First-principles data

Calculations on near-interface Si dangling bond (back bonds: 2 Si, 1 O) in a HfO2/SiO2/Si(001) stack (0.6 Å into the Si from interface 1, the upper (001) face of Si against SiO2, total charge 0, reaction: Si-H + H2O → Si-OH + H2) with HSE06 + transition-state theory with a kT/h prefactor (remark: one path at one site in one model; the molecule starts bonded to another atom; not checked against measurements) yield a log10(kf/s⁻¹) with zero-point energy correction at 125 °C of -29.3 and a log10(kf/s⁻¹) with zero-point energy correction at 400 °C of -11.8.
Calculations on a near-interface Si dangling bond with one O and two Si back-bonds at SiO2-covered Si0.75Ge0.25(001) strained to Si (0.7 Å into the Si0.75Ge0.25 from interface 2, total charge 0, reaction: Si-H + HF → Si-F + H2) with HSE06 + transition-state theory with a kT/h prefactor (remark: one path at one site in one model; an end point may not be fully relaxed; not checked against measurements) yield a log10(kf/s⁻¹) with zero-point energy correction at 125 °C of -2.6 and a log10(kf/s⁻¹) with zero-point energy correction at 400 °C of 4.0.
With HISS + transition-state theory with a kT/h prefactor, we obtain for an interfacial Si dangling bond (O₂Si back-bonds) at the Si(110)/SiO2 interface (1.4 Å into the amorphous SiO2 from interface 1, total charge 0, reaction: Si• + H2 → Si-H + H) (remark: one path at one site in one model; the released atom ends up bonded, not free; the same calculation in HSE06 missed its lab check) a log10(kf/s⁻¹) with zero-point energy correction at 125 °C of 4.0, a log10(kf/s⁻¹) with zero-point energy correction at 400 °C of 7.9, a log10 kr (s⁻¹, ZPE-corrected, T = 125 °C) of 5.0 and a log10 kr (s⁻¹, ZPE-corrected, T = 400 °C) of 8.5.
With HSE06 + transition-state theory with a kT/h prefactor, we obtain for near-interface Si dangling bond (back bonds: 2 N, 1 O) in Si4O5N2 on Si(001) (1.9 Å into the amorphous Si4O5N2 from interface 1, total charge 0, reaction: Si• + H2 → Si-H + H) (remark: one path at one site in one model; not checked against measurements) a log10(kf/s⁻¹) with zero-point energy correction at 125 °C of 6.1 and a log10(kf/s⁻¹) with zero-point energy correction at 400 °C of 9.1.
Calculations on a Si dangling bond backed by three C near the nitrided SiO2/4H-SiC interface on the polar faces (0.7 Å into the 4H-SiC from interface 1, the Si face, (0001), of 4H-SiC against nitrided SiO2, total charge 0, reaction: Si-H + H′2 → Si-H′ + HH′) with HISS + transition-state theory with a kT/h prefactor (remark: one path at one site in one model; the same calculation in HSE06 missed its lab check) yield a log10(kf/s⁻¹) with zero-point energy correction at 125 °C of -19.7, a log10(kf/s⁻¹) with zero-point energy correction at 400 °C of -6.2, a log10 kr (s⁻¹, ZPE-corrected, T = 125 °C) of -19.8 and a log10 kr (s⁻¹, ZPE-corrected, T = 400 °C) of -6.2.
With r²SCAN + transition-state theory with a kT/h prefactor, we obtain for an intact Zn–O bond close to the interface between amorphous SiO2 and the amorphous InGaZnO4 beneath it (model 2) (0.1 Å into the amorphous SiO2 from interface 1, total charge 0, reaction: Zn-O + HF → Zn-F + H-O) (remark: one path at one site in one model; may include a change elsewhere in the stack; not checked against measurements) a log10(kf/s⁻¹) with zero-point energy correction at 125 °C of 7.5, a log10(kf/s⁻¹) with zero-point energy correction at 400 °C of 9.9, a log10 kr (s⁻¹, ZPE-corrected, T = 125 °C) of 1.1 and a log10 kr (s⁻¹, ZPE-corrected, T = 400 °C) of 6.1.
With HISS + transition-state theory with a kT/h prefactor, we obtain for a Si dangling bond (backed by two Si and one Ge) near the interface of HfO2/SiO2 on Si0.75Ge0.25(001) strained to Si (0.4 Å into the Si0.75Ge0.25 from interface 1, the upper (001) face of Si0.75Ge0.25 against SiO2, total charge 0, reaction: Si• + H2O → Si-OH + H) (remark: one path at one site in one model; the released atom ends up bonded, not free; the start differs between HSE06 and r2SCAN; not checked against measurements) a log10(kf/s⁻¹) with zero-point energy correction at 125 °C of 1.5 and a log10(kf/s⁻¹) with zero-point energy correction at 400 °C of 6.4.
With HISS + transition-state theory with a kT/h prefactor, we obtain for oxygen vacancy (V_O) close to the interface between amorphous HfO2 and amorphous InGaZn4O7 (0.2 Å into the amorphous HfO2 from interface 1, total charge 0, reaction: the O vacancy + H2 → 2 H on its cations) (remark: one path at one site in one model; more than one step, with one saddle converged; not checked against measurements) a log10(kf/s⁻¹) with zero-point energy correction at 125 °C of 6.9, a log10(kf/s⁻¹) with zero-point energy correction at 400 °C of 9.6, a log10 kr (s⁻¹, ZPE-corrected, T = 125 °C) of -15.9 and a log10 kr (s⁻¹, ZPE-corrected, T = 400 °C) of -3.9.